Calculated properties

Calculations on LaFe<sub>4</sub>Al<sub>8</sub>(110) surface (space group No. 139) (terminated by half a plane of LaFe<sub>2</sub> over 2 Al) with DFT (r2SCAN) yield an outer atoms move out from slab middle (La) of 0.05 Å and an outer atoms move out from slab middle (Fe) of -0.20 Å.

With r²SCAN+U, we obtain for the (12-1) face of BiNiO(AsO<sub>4</sub>) (space group No. 2) (terminated by O (out of 3 O) over Ni, BiO, As, O, 2 O (out of 3 O) and 3 O) an outer atoms move out from slab middle (O) of -0.35 Å.

Calculations on the (100) surface of BiTaO4 (space group Pnc2) (ending in half a plane of Bi over O) with DFT (r2SCAN) yield an outer atoms move out from slab middle (Bi) of -0.48 Å.

With DFT (r2SCAN), we obtain for Y<sub>2</sub>CoB<sub>10</sub>(010) surface (space group No. 55) (terminated by B over B and Y) an outer atoms move out from slab middle (B) of -0.05 Å.

With r²SCAN+rVV10, we obtain for scandium(III) telluride(001) surface (space group No. 71) (terminated by half a plane of Te over Sc) an outer atoms move out from slab middle (Te) of -0.12 Å.

With DFT (r2SCAN), we obtain for the (11-1) surface of SnGe2O6 (space group C2/c) (ending in O over Ge) an outer atoms move out from slab middle (O) of -0.07 Å.

Calculations on ditungsten boride(101) surface (space group No. 140) (terminated by W over B) with DFT (r2SCAN) yield an outer atoms move out from slab middle (W) of -0.20 Å.

With r²SCAN+U, we obtain for vanadium sesquioxide(111) surface (space group No. 45) (terminated by 3 O over 2 O) an outer atoms move out from slab middle (O) of -0.04 Å.